Computed values

fcc copper (111) junction containing 7.5 boron atoms per square nanometre at the interface, sequence from the lowest layer up, close-packed rows parallel, top and bottom leads aligned
functional: LAK + Landauer transport
remark: the same calculation in r2SCAN missed its lab check on sharp joins of pure metals; an idealized interface
area-specific resistance: 0.369 fΩ m²
mean probability of electron backscattering at the interface: 29.2 %
Landauer conductance per unit cross-sectional area: 0.7914 ×10¹⁵ S/m²

hcp ruthenium(0001) / MnP-structured PdSi(010), from bottom to top, interface supercell of 16:3 surface cells, strain no more than 1.6%, close-packed rows 9° off those of the crystal before
functional: PBEsol + Landauer transport
remark: the same calculation in r2SCAN missed its lab check on sharp joins of pure metals; an idealized interface; may not be converged; a lower structure may exist
area-specific resistance: 1.81 fΩ m²
mean reflection coefficient for electrons arriving from the bottom Ru layer: 80.8 %
mean interface reflection probability for electrons from the upper PdSi: 34.9 %
Landauer conductance per unit cross-sectional area: 0.3193 ×10¹⁵ S/m²

bcc Mo(110) / 1 atomic plane of hcp Ru(0001) / bcc Mo(110) junction, bottom layer first, near-coincidence cell with 14, 15 and 14 surface unit cells, strain no more than 1.8%, twist angles between neighbouring crystals' close-packed directions θ_1 = 11°, θ_2 = 11°
functional: LAK + Landauer transport
remark: the same calculation in r2SCAN missed its lab check on sharp joins of pure metals; an idealized interface; a layer is distorted or partly rebuilt
area-specific resistance: 0.819 fΩ m²
mean probability of electron backscattering at the interface: 48.0 %
Landauer conductance per unit cross-sectional area: 0.5868 ×10¹⁵ S/m²

CsCl-type RhAl(110) / C11b WSi2(110) junction, from bottom to top, interface supercell of 11:8 surface cells, strain no more than 2.1%, close-packed rows 13° off those of the crystal before
functional: PBEsol + Landauer transport
remark: the same calculation in r2SCAN missed its lab check on sharp joins of pure metals; an idealized interface; sensitive to the cell, as the crystal has few channels
area-specific resistance: 14.8 fΩ m²
mean electron reflectivity (incidence from the lower RhAl): 88.1 %
mean interface reflection probability for electrons from the upper WSi₂: 62.1 %
Landauer conductance per unit cross-sectional area: 0.05073 ×10¹⁵ S/m²

6.9 F/nm² at the interface of two hcp Ru(10-10) crystals, written bottom/top, parallel close-packed rows
functional: PBEsol + Landauer transport
remark: the same calculation in r2SCAN missed its lab check on sharp joins of pure metals; an idealized interface; a lower structure may exist
area-specific resistance: 0.709 fΩ m²
mean probability of electron backscattering at the interface: 50.0 %
Landauer conductance per unit cross-sectional area: 0.7050 ×10¹⁵ S/m²

Σ7 (0001) twist grain boundary in hcp Zr
functional: r²SCAN + Landauer transport
remark: this method missed its lab check; may include another fault beside the boundary
area-specific resistance: 2.28 fΩ m²
mean probability of electron backscattering at the interface: 57.8 %
Landauer conductance per unit cross-sectional area: 0.2533 ×10¹⁵ S/m²

C54 TiSi2(001) / 4 atomic planes of W2N (fcc metal with ordered N in half of its octahedral holes)(001) / C54 TiSi2(001) junction, bottom/middle/top, coincidence cell of 7:8:7 surface cells, strained by ≤ 2.5%, close-packed rows at 14° (middle vs bottom) and 14° (top vs middle), c > b > a
functional: PBEsol + Landauer transport
remark: the same calculation in r2SCAN missed its lab check on sharp joins of pure metals; an idealized interface; a layer is distorted or partly rebuilt
area-specific resistance: 4.39 fΩ m²
mean probability of electron backscattering at the interface: 69.9 %
Landauer conductance per unit cross-sectional area: 0.1593 ×10¹⁵ S/m²

CSL Σ=3 asymmetric tilt boundary in fcc Au, with (11-1) of one grain facing (-1-15) of the other and a common [1-10] tilt axis
functional: r²SCAN + Landauer transport
remark: this method missed its lab check; a lower structure may exist
area-specific resistance: 0.236 fΩ m²
average reflection probability R for electrons incident from the (11-1) grain: 15.3 %
average reflection probability R for electrons incident from the (-1-15) grain: 18.5 %
Landauer conductance per unit cross-sectional area: 0.7161 ×10¹⁵ S/m²

structure with 4 atomic layers of rocksalt TaC (001) sandwiched between hcp ruthenium (0001) leads, bottom layer first, near-coincidence cell with 5, 3 and 5 surface unit cells, strain no more than 2.5%, twist angles between neighbouring crystals' close-packed directions θ_1 = 14°, θ_2 = 14°
functional: PBEsol + Landauer transport
remark: the same calculation in r2SCAN missed its lab check on sharp joins of pure metals; an idealized interface; a lower structure may exist
area-specific resistance: 1.73 fΩ m²
mean probability of electron backscattering at the interface: 74.7 %
Landauer conductance per unit cross-sectional area: 0.4312 ×10¹⁵ S/m²

(102) twin boundary of C54-structured TiSi₂, with c the longest axis and a the shortest
functional: LAK + Landauer transport
remark: the same calculation in r2SCAN missed its lab check on pure metals' clean boundaries; may not be converged
area-specific resistance: 1.69 fΩ m²
mean probability of electron backscattering at the interface: 50.8 %
Landauer conductance per unit cross-sectional area: 0.3013 ×10¹⁵ S/m²

θ-CuAl₂ (-5 5 -6)/(2 1 -1) 82° asymmetric GB
functional: PBEsol + Landauer transport
remark: the same calculation in r2SCAN missed its lab check on pure metals' clean boundaries
area-specific resistance: 0.606 fΩ m²
average reflection probability R for electrons incident from the (-5 5 -6) grain: 38.9 %
average reflection probability R for electrons incident from the (2 1 -1) grain: 36.7 %
Landauer conductance per unit cross-sectional area: 0.6238 ×10¹⁵ S/m²

(213) twin in C11b-type MoSi₂
functional: PBEsol + Landauer transport
remark: the same calculation in r2SCAN missed its lab check on pure metals' clean boundaries; sensitive to the cell, as the crystal has few channels
area-specific resistance: 19.2 fΩ m²
mean probability of electron backscattering at the interface: 73.5 %
Landauer conductance per unit cross-sectional area: 0.03830 ×10¹⁵ S/m²

Cu(111)/Pt₂Al₃(11-20) heterointerface (fcc Cu, P-3m1 Pt₂Al₃), from bottom to top, interface supercell of 20:3 surface cells, strain no more than 1.1%, close-packed rows 14° off those of the crystal before
functional: PBEsol with spin–orbit coupling + Landauer transport
remark: the same calculation in r2SCAN missed its lab check on sharp joins of pure metals; an idealized interface
area-specific resistance: 0.785 fΩ m²
mean reflection coefficient for electrons arriving from the bottom Cu layer: 60.2 %
mean interface reflection probability for electrons from the upper Pt₂Al₃: 9.05 %
Landauer conductance per unit cross-sectional area: 0.4413 ×10¹⁵ S/m²

N-terminated rock-salt TiN(111) / C11b MoSi2(110) junction, from bottom to top, interface supercell of 7:3 surface cells, strain no more than 0.6%, close-packed rows 19° off those of the crystal before
functional: r²SCAN + Landauer transport
remark: this method missed its lab check on sharp joins of pure metals; an idealized interface; sensitive to the cell, as the crystal has few channels
area-specific resistance: 11.9 fΩ m²
mean electron reflectivity (incidence from the lower TiN): 95.4 %
mean interface reflection probability for electrons from the upper MoSi₂: 47.2 %
Landauer conductance per unit cross-sectional area: 0.05990 ×10¹⁵ S/m²

C40 TaSi2(0001) / 7 atomic planes of N-terminated rock-salt TiN(111) / C40 TaSi2(0001) junction, bottom layer first, near-coincidence cell with 3, 7 and 3 surface unit cells, strain no more than 3%, twist angles between neighbouring crystals' close-packed directions θ_1 = 17°, θ_2 = 17°
functional: r²SCAN + Landauer transport
remark: this method missed its lab check on sharp joins of pure metals; an idealized interface
area-specific resistance: 6.20 fΩ m²
mean probability of electron backscattering at the interface: 68.2 %
Landauer conductance per unit cross-sectional area: 0.1099 ×10¹⁵ S/m²

the Σ83 (119)[1-10] symmetric tilt grain boundary in rock-salt HfN
functional: r²SCAN + Landauer transport
remark: this method missed its lab check on pure metals' clean boundaries; may depend on the cell's size; may not be converged
area-specific resistance: 1.67 fΩ m²
mean probability of electron backscattering at the interface: 64.3 %
Landauer conductance per unit cross-sectional area: 0.3851 ×10¹⁵ S/m²